Calculated properties

1. aluminum nitride AlN, Os_Al defect, charge -2, spin 3/2, about C3v symmetry, nucleus: Al with 4 N at 1.83 to 1.92 Å, 3.09 Å from the atom with the most spin, mean of 6 alike: DD-PBE0 on HSE06 geometries (remark: the isotropic part lacks core polarization) isotropic ²⁷Al HFCC -1.92 MHz, b(²⁷Al) = (A∥ − A_iso)/2 0.67 MHz
2. sapphire (Al2O3), Mo_i defect, charge +1, spin 1/2, about Ci symmetry, nucleus: Al with 6 O at 1.83 to 2.00 Å, 2.85 Å from the atom with the most spin, mean of 2 alike: PBEsol on HSE06 geometries (remark: the isotropic part lacks core polarization) isotropic ²⁷Al HFCC 8.40 MHz, b(²⁷Al) = (A∥ − A_iso)/2 0.63 MHz